Computed values

* LuHf2Zr in P-6m2, (11-20) surface, 8.1 Å film: GGA-PBEsol electronic density of states near the Fermi level (within about 0.2 eV) 1.185 states/eV per atom
* VTi<sub>5</sub>N<sub>6</sub> (100) in C2/m, 18.8 Å film: r2SCAN meta-GGA electronic density of states near the Fermi level (within about 0.2 eV) 0.452 states/eV per atom
* GaCo<sub>3</sub>Fe<sub>2</sub> in P4/mmm: DFT-LDA electronic density of states near the Fermi level (within about 0.2 eV) 0.449 states/eV per atom, spin polarisation near the Fermi level -21.89 %, largest atomic spin magnetic moment 2.872 μ_B
* IrO2 in P42/mnm, (100) surface, 6.7 Å film: vdW-DF-cx electronic density of states near the Fermi level (within about 0.2 eV) 0.788 states/eV per atom
* Janus PtSSe in P3m1, 2D slab, 5 layers: DFT-LDA (remark: doubtful) electronic density of states near the Fermi level (within about 0.2 eV) 0.180 states/eV per atom
* Mo<sub>2</sub>Ta (100) in Fmmm, 4.8 Å film: r2SCAN+SOC electronic density of states near the Fermi level (within about 0.2 eV) 1.339 states/eV per atom
* NiTiSi<sub>4</sub> (11-20) in R-3m, 7.3 Å film: GGA-PBEsol electronic density of states near the Fermi level (within about 0.2 eV) 0.483 states/eV per atom
* CrMoSi<sub>2</sub> (001) in P2<sub>1</sub>, 4.7 Å film: r2SCAN+rVV10 electronic density of states near the Fermi level (within about 0.2 eV) 0.794 states/eV per atom